formula, symmetry, case, theory, remark, result, expt.
AlB2-type scandium diboride, "P6/mmm, #191", "nitrogen on the boron site, 1/16 substitution", DFT (LDA), -, density of states within about 0.4 eV of the Fermi level 0.279 states/eV per atom, -
FePd₃Pt, "Cm, #8", -, DFT (r2SCAN), -, net magnetic moment 0.93 μB per atom, -
BaLa₂S₄, "I4̄2d, #122", "chlorine on the sulfur site, 1/16 substitution", r2SCAN+rVV10, -, computed widest gap near the Fermi level 2.439 eV; computed gap between filled and empty levels 0.000 eV, -
sodium manganate(VII), "P2₁/c, #14", -, MS-B86bl, -, computed widest gap near the Fermi level 2.146 eV; computed gap between filled and empty levels 2.146 eV, -
Pt3Ag4, R3, "neutral N interstitial, 28-atom cell", DFT (r2SCAN), -, density of states within about 0.4 eV of the Fermi level 0.467 states/eV per atom, -
Ti₂AlO₅, "Cmcm, #63", "(0 0 1)-oriented surface, 9.7 Å thick", hybrid DFT (HSE06), doubtful, electron affinity 2.85 eV, -
ordered PtS₀.₆Se₁.₂Te₀.₂, "P3m1, #156", -, r2SCAN+D3(BJ), -, lattice constant a 3.711 Å; lattice constant c 25.77 Å, -
Bi₂STeI₂, -, "neutral bismuth vacancy (next to 3 I, 2 S and 1 Te) in a sheet, 36 atoms per supercell", r2SCAN+D4, -, net spin moment of the cell 1 μB; largest spin moment on one atom 0.336 μB, -
Ba₆Au₃As₂P, "Immm, #71", -, DFT-PBEsol, -, shear modulus (Hill average) 24.20 GPa; Young's modulus (Hill average) 60.95 GPa; energy of mixing from Ba2AuP and Ba2AuAs in the Fm-3m structure -0.411 meV/atom; Poisson's ratio (Hill average) 0.259; longitudinal speed of sound in a polycrystal 3.163 km/s; transverse speed of sound in a polycrystal 1.803 km/s, -
Ta₂NbV₂N₅, "P3m1, #156", "neutral nitrogen vacancy (site 4 of 5), 40-site supercell, all Δμ = 0 relative to the elemental phases", r2SCAN+D3(BJ)-ATM, -, formation energy 4.65 eV, -
ordered Ga₀.₂Al₀.₈As, "I4̄m2, #119", "(1 0 0)-oriented surface, 8.0 Å thick", DFT (r2SCAN), -, ionization potential 5.57 eV, -
NbV₃S₁₂, "P1, #1", -, HSE06+D3(BJ), doubtful, largest spin moment on one atom 1.250 μB, -
GaAlBN3, Cmc21, "neutral B interstitial, 24-atom cell, from the pure elements", DFT (LDA), doubtful: it includes the strain energy of another functional's geometry, formation energy 4.42 eV, -
Mn₂InTaO₆, "R3, #146", "neutral tantalum-on-indium antisite defect, 40 atoms per supercell", vdW-DF2, "doubtful: the moment doesn't fit the electron count, so bands are partly filled on this k-mesh", computed widest gap near the Fermi level 1.041 eV; computed gap between filled and empty levels 0.000 eV, -
V2GaC, P63/mmc, "Mn substituting for Ga, 1 in 8", DFT-PBEsol, -, substitution energy 1.31 eV, -
D024 TiPd₃, -, -, N12, -, density of states within about 0.4 eV of the Fermi level 0.635 states/eV per atom, -
CrPt₅, "P4/mmm, #123", "(1 1 0)-oriented surface, 3.8 Å thick", DFT-PBEsol, -, mean distance to the nearest neighbour 2.550 Å; distance between the film's outermost nuclei 1.891 Å; shortest distance between two atoms 2.328 Å, -
Sc₂CoGa, -, "film, in (110) orientation,, about 9 Å thick, with aluminum in place of the outermost gallium", hybrid DFT (HSE06), -, density of states within about 0.2 eV of the Fermi level 0.531 states/eV per atom, -
ZrNb₃CN₃, "P3m1, #156", "(112̄0)-oriented surface, 4.6 Å thick", hybrid DFT (HSE06), doubtful: it includes the strain energy of another functional's geometry, surface energy 2.78 J/m², -
Rb₂LiAsO₄, "Cmc2₁, #36", "fluorine on the oxygen site (site 3 of 3), 1/24 substitution", optB88-vdW, doubtful: it includes the strain energy of another functional's geometry, substitution energy -0.36 eV, -
ferroelectric LiNbO3, R3c, -, hybrid DFT (HSE06), -, computed widest gap near the Fermi level 5.135 eV; computed gap between filled and empty levels 5.135 eV, band gap 4.0 eV (trigonal)
ordered CuAlSeTe₀.₅S₀.₅, "P1, #1", -, hybrid DFT (HSE06), -, computed band gap 2.18 eV, -
Sc₅Ir₄In, "P4/mmm, #123", "(1 0 1)-oriented surface, 9.2 Å thick", DFT (r2SCAN), -, work function 3.47 eV, -
IrPtGe, "F4̄3m, #216", "neutral germanium-on-platinum antisite defect, 24-site supercell, all Δμ = 0 relative to the elemental phases", rev-vdW-DF2, doubtful: it includes the strain energy of another functional's geometry, formation energy 1.83 eV, -
ordered GaTe₀.₅Se₀.₂₅S₀.₂₅, -, "neutral gallium vacancy (site 5 of 8) in a sheet, 32 atoms per supercell", PBEsol+D3, -, net spin moment of the cell 1 μB; largest spin moment on one atom 0.388 μB, -
D024 TiPt₃, -, -, rMS-RPBEl, -, density of states within about 0.4 eV of the Fermi level 0.499 states/eV per atom, -
WMo₂Ge₆, "Immm, #71", "(0 1 0)-oriented surface, 8.2 Å thick", PET-OMat-S (machine-learned potential), -, surface energy 1.28 J/m², -
Ca3InN3, P63/m, "(0001) surface, 12.5 Å film", HISS+SOC, -, computed band gap 2.10 eV, -
In6Al2P5As3, P1, -, hybrid DFT (HSE06), -, computed widest gap near the Fermi level 1.452 eV; computed gap between filled and empty levels 1.452 eV, -
Li2CdSiS4, I-4, "(100) surface, 14.0 Å film", hybrid DFT (HSE06), -, surface energy 0.54 J/m², -
NaNiO2, Pmmn, "(010) surface, 6.8 Å film", r2SCAN+rVV10, -, largest spin moment on one atom 0.879 μB, -
La₅Ga₂Sn, "I4/mcm, #140", "neutral gallium-on-lanthanum antisite defect (6-fold site), 32-site supercell, all Δμ = 0 relative to the elemental phases", r2SCAN+SOC, doubtful: it includes the strain energy of another functional's geometry, formation energy 0.08 eV, -